{"compound": "diffusion of the Co vacancy along the coincidence interface of Si-terminated CoSi2(111) with Ru(0001)", "system": "domain matching at 7:13 surface unit cells, 5.2° twist, Ru carrying strains of 2% and 2%", "method": "r2SCAN", "remark": "this method missed its lab check; an idealized interface", "E_seg relative to the same defect in bulk CoSi₂ (negative = bound) [eV]": -0.46}